## La4 O8 Pb1 Sr1 in Amm2
r2SCAN meta-GGA results
remark: doubtful: it includes the strain energy of another functional's geometry
formation energy: -3.12 eV/atom

## trigonal Nb<sub>2</sub>S<sub>3</sub>Se in P-3m1
PBE+D3(BJ) results
formation energy: -1.08 eV/atom

## β-Ge<sub>3</sub>N<sub>4</sub>, initially P63/m
PET-MAD-S 1.6+D3(BJ) (machine-learned potential) results
formation energy: -0.24 eV/atom
measured: Ge3N4 (phase not stated): formation enthalpy = -61.9 kJ/mol (298 K)

## orthorhombic CuCo<sub>7</sub> in Cmm2
GGA-PBE results
formation energy: 0.07 eV/atom

## orthorhombic WZrTi<sub>2</sub>Si<sub>8</sub> in Amm2
r2SCAN meta-GGA results
formation energy: -0.39 eV/atom

## hexagonal Zr<sub>3</sub>O in P6<sub>3</sub>22
GGA-PBE results
formation energy: -1.39 eV/atom

## La2MnPdSi2 in P21/c
GGA-PBE results
formation energy: -0.64 eV/atom

## SnSi6C3 in Cm
GGA-PBEsol results
formation energy: 0.40 eV/atom

## hexagonal BN in P-6m2
PET-OMAD-S (machine-learned potential) results
remark: doubtful: it includes the strain energy of another functional's geometry
formation energy: -1.36 eV/atom
measured: BN (hexagonal, P63/mmc): formation enthalpy = -254.4 kJ/mol (298 K)

## hexagonal Ni<sub>3</sub>CuAl<sub>2</sub> in P-6m2
MACE-MPA-0 (machine-learned potential) results
formation energy: -0.41 eV/atom

## monoclinic SiP in C2/m
LAK results
remark: doubtful: it includes the strain energy of another functional's geometry
formation energy: -0.15 eV/atom
measured: SiP (Cmc21): formation enthalpy = -62 kJ/mol, or -0.321 eV/atom (298 K, relative to white phosphorus)

## cubic InS in Fm-3m
DFT-LDA results
formation energy: -0.57 eV/atom
measured: InS (Pnnm): formation enthalpy = -32 kcal/mol (298 K)